formula & space group & functional & remark & result & observed \\
\hline
Ba4PdAu & C2/c & PBEsol & - & θ_D from elastic constants 113.7 K & - \\
KSeO4F & P-1 & SevenNet-l3i5 (machine-learned potential) & - & θ_D from elastic constants 200.4 K & - \\
ordered W1.5Mo1.5Al & Pmm2, orthorhombic & PBEsol & - & θ_D from elastic constants 452.9 K & - \\
RbNa2H3 & Immm & PBEsol & - & θ_D from elastic constants 314.7 K & - \\
Al1 Ga1 Se4 Zn1 & Imma, orthorhombic & PBEsol & - & θ_D from elastic constants 293.6 K; directional harmonic mean hole mass ⟨1/m_h*⟩⁻¹ 0.532 m₀; highest Γ-point phonon frequency of the simulation cell 351.8 1/cm & - \\
Au2 Cu1 Ni1 Sn2 & Immm, orthorhombic & PBEsol & - & θ_D from elastic constants 217.2 K & - \\
Nb1 W2 & P21/m, monoclinic & r2SCAN & - & θ_D from elastic constants 361.1 K & - \\
Ba2 Pt1 & R-3m, rhombohedral & PBEsol & - & θ_D from elastic constants 102.5 K & - \\
Al1 Ca1 Cu1 & Pnma, orthorhombic & PBEsol & - & θ_D from elastic constants 363.0 K & - \\
Ti4TaAl5 & P2/m & PBEsol & - & θ_D from elastic constants 491.2 K & - \\
Ni2V2O7 & C2/c & MACE-MPA-0 (machine-learned potential) & not the ground state & θ_D from elastic constants 365.2 K & - \\
Al1 As4 Ga5 P2 & C2/m, monoclinic & SevenNet-l3i5 (machine-learned potential) & - & θ_D from elastic constants 272.7 K & - \\
Ag2 O4 Pd1 Pt1 & P2/m, monoclinic & r2SCAN & - & θ_D from elastic constants 284.2 K & - \\
Bi2 Ni1 Pt1 & P-3m1, trigonal & PBEsol & - & θ_D from elastic constants 202.6 K & - \\
K2Ge2F4ICl & Pm & r2SCAN & - & θ_D from elastic constants 117.2 K & - \\
As1 Au1 O4 & C2/c, monoclinic & N12 & doubtful: it relaxed to a cell whose proportions differ from the given one's by over 8% & θ_D from elastic constants 203.2 K & - \\
In5P3S3 & Pmm2 & PET-OMat-S (machine-learned potential) & - & θ_D from elastic constants 229.6 K & - \\
Y3NiTe & P21/m & MACE-MPA-0 (machine-learned potential) & - & θ_D from elastic constants 231.8 K & - \\
Sc8AsP3Se4 & R-3m & SevenNet-0 (machine-learned potential) & - & θ_D from elastic constants 354.8 K & - \\
Al2 As2 Ga1 P1 & Immm, orthorhombic & PBEsol & - & θ_D from elastic constants 351.8 K & - \\
Y3AsSb2 & Fmmm & HSE06 & - & θ_D from elastic constants 300.2 K & - \\
Cu5 Pd6 V1 & Cmmm, orthorhombic & PBEsol & - & θ_D from elastic constants 349.1 K & - \\
ordered Ga0.4Al0.6As0.6Sb0.4 & Imm2, orthorhombic & PET-OMAD-S (machine-learned potential) & - & θ_D from elastic constants 298.4 K & - \\
Ag2GeS3 & Cc & PBEsol & - & θ_D from elastic constants 221.4 K & - \\
Cu5 Pt6 Sb1 & Immm, orthorhombic & PBEsol & - & θ_D from elastic constants 286.4 K & - \\
La4 P1 Pd1 S2 & P2/m, monoclinic & PBEsol & - & θ_D from elastic constants 268.7 K & - \\
Hf1 In2 Nb3 & P1, triclinic & r2SCAN & - & θ_D from elastic constants 261.9 K & - \\
ordered CdAl1.5In0.5O4 & R-3m, rhombohedral & HSE06 & - & θ_D from elastic constants 525.6 K & - \\
Sr2Ni3 & Cmce & PBEsol & - & θ_D from elastic constants 269.1 K & - \\
B1 K2 Li1 P2 & C2/m, monoclinic & MACE-MPA-0 (machine-learned potential) & - & θ_D from elastic constants 300.5 K & - \\
tin & Cmcm, orthorhombic & PET-OMat-S (machine-learned potential) & - & θ_D from elastic constants 173.6 K & Sn (phase not stated): Debye temperature = 200 K (low-temperature limit) \\
Co1 Rh2 Se6 & C2/m, monoclinic & r2SCAN & - & θ_D from elastic constants 350.1 K & - \\